Q: What does r²SCAN give for a Zn atom (bonded to 4 O; to 5 O without the defect; 2.75 Å from the defect) at interstitial H (charge +1; as a hydroxyl; nearest metals Ga at 2.5 Å, Ga at 2.6 Å, Ga at 2.6 Å, Zn at 2.7 Å and In at 2.8 Å) in amorphous In-Ga-Zn-O (In:Ga:Zn = 2:3:1) (remark: not checked against measurements; a learned potential made the glass; without the cell's charged background, about 0.2 eV higher per unit of positive charge; with the core hole its sign may differ)?
A: The initial-state Zn 1s core-level binding energy shift relative to the Zn average in the defect-free film is 0.01 eV and the defect-induced initial-state shift in the Zn 1s binding energy of the same atom is 0.36 eV.

Q: What does r²SCAN give for one impact of a neutral 50 eV Ar atom on β-Si3N4(0001) slab functionalized with 6.0 NH2 and 6.0 NH per square nanometre, onto which 5.3 HCl per square nanometre were added (normal incidence, aim point 0.1 Å from the highest-lying Si, line–atom distances 1.22 Å (H, 4.1 Å above top) and 0.33 Å (H, 3.1 Å above top), 0 K slab) (remark: not checked against measurements; a longer run might end differently; one trajectory, not a mean)?
A: The post-impact energy change, relaxed slab holding the Ar plus departed species at rest, referenced to the pristine slab plus free projectile is 1.01 eV.

Task: estimate the LAK on r2SCAN geometries result for a Ga atom (bonded to 4 O; 3.94 Å from the defect) at an O vacancy (charge 0; the missing O was bonded to 2 Ga and 1 Zn; nearest metals Ga at 1.6 Å, Zn at 1.7 Å, Ga at 2.8 Å, Zn at 3.0 Å and Ga at 3.2 Å) in amorphous Ga-Zn oxide (Ga:Zn = 1:1) (remark: such values missed their lab check; a learned potential made the glass).
Answer: gallium-71 quadrupolar coupling C_Q 4.1 MHz

Q: What does rev-vdW-DF2 give for Si3H8* → SiH3SiHSiH3* + H*, Co/Si-terminated CoSi(100), 1.3 iPr-amd nm⁻² precoverage (1.56 nm² cell, iPr-amd: N,N'-diisopropylacetamidinate) (remark: not checked against measurements; an adsorbate has partly split; an adsorbed state may be short-lived; it may split as it lands)?
A: The surface reaction energy ΔE, each adsorbate in its own cell is 0.15 eV.

Task: estimate the HSE06 result for K in an interstitial position in InAlP2 (space group P-4m2, no. 115) (remark: the carriers may be the host's own; a lower state may be missing; a further charge may be stable; this method missed its lab check).
Answer: only stable charge state 1 e

Task: estimate the PBEsol result for Cl atom adsorption on the (111) surface of Rh (space group Fm-3m, no. 225) (unreconstructed stepped (332) surface with 12.3 Å wide terraces separated by close-packed, {111}-microfaceted B steps, one Cl every 8.0 Å along the step direction) (remark: the same calculation in r2SCAN+rVV10 missed its lab check).
Answer: step-edge binding energy Eb (most favourable terrace site to most favourable step site, positive for attraction to the step) 0.19 eV, change in step formation energy per unit length when Cl moves from a terrace site to a step site -24 meV/Å, log10 of the step-to-terrace site occupancy ratio (most stable site of each, dilute Boltzmann estimate at 25 °C) 3.3, log10 of the step-to-terrace site occupancy ratio (most stable site of each, dilute Boltzmann estimate at 200 °C) 2.1 and log10 of the step-to-terrace site occupancy ratio (most stable site of each, dilute Boltzmann estimate at 400 °C) 1.5

Q: What does RPBE on r2SCAN geometries give for Na migration by the vacancy mechanism in Ti3SiC2 (space group P63/mmc) (on Si's site, paired with a vacancy of Si) (remark: the same calculation in r2SCAN missed its lab check; diffusion in real samples may be far faster)?
A: The diffusion activation energy at the equilibrium vacancy concentration, bulk Si reference is 2.83 eV.

Q: What does HISS give for Sn on Hf's site next to interstitial Li in monoclinic HfO2 (space group P21/c) (net spin 1 μB at charge 0 and 0 μB at charge -1, in a metastable form at charge 0) (remark: one charge is never the lowest (negative U); this method missed its lab check)?
A: The (0/−) CTL above the VBM is 4.70 eV and the (0/−) CTL below the CBM is 1.87 eV.

Q: What does PBEsol give for a cluster of 4 Sb atoms on the bare MgO(100) surface (no chemical reaction with the support) (remark: the same calculation in r2SCAN+rVV10 missed its lab check)?
A: The E_upright/heaped − E_flat is -1.35 eV.

Task: estimate the LAK on r2SCAN geometries result for an In atom (with a share of the trapped electrons; neighbours O at 2.12 and 2.22 Å; nearest metal Ga at 3.09 Å; 2.48 Å from the defect) at an O vacancy holding one H (charge -1; as H on metal; the missing O was bonded to 2 In and 1 Ga; nearest metals Ga at 1.9 Å, In at 2.3 Å, In at 2.5 Å, In at 3.6 Å and Ga at 3.7 Å) in amorphous In-Ga-O with In:Ga = 1:1 (remark: such values missed their lab check, which had only other elements; a learned potential made the glass; it may ionize in a larger cell; metals trap two of the electrons, and in HSE06 such forms are almost never as stable as charge +1; the sign means little, as η is near 1).
Answer: ¹¹⁵In C_Q 360 MHz and quadrupole asymmetry parameter η 0.90

Task: estimate the HSE06 result for a complex of Ga incorporated on the Al sublattice and N incorporated on the O sublattice in theta-Al2O3 (ground-state structure at each charge state q) (remark: the supercell may bias an open shell's anisotropy; not checked against measurements).
Answer: hydrostatic strain-induced shift in formation energy for charge state q = 0 at ΔV/V = -1.5% 94 meV, hydrostatic strain-induced shift in formation energy for charge state q = 0 at ΔV/V = +1.5% -92 meV, ΔE_form (-2% biaxial strain, (001) plane, q = 0) 229 meV, ΔE_form (+2% biaxial strain, (001) plane, q = 0) -251 meV, change in defect formation energy at -1% strain under uniaxial stress along [100], charge state 0 40 meV and change in defect formation energy at +1% strain under uniaxial stress along [100], charge state 0 -41 meV

Task: estimate the r2SCAN+rVV10 result for an O atom (bonded to C, and to Al of the surface; O-C 1.19 Å, O-surface Al 1.97 Å) of intact adsorbed CoCp(CO)2 on pristine AlN (10-10) facet (coverage = 1.08/nm2).
Answer: vertical position with respect to the top non-H surface atom prior to adsorption 1.7 Å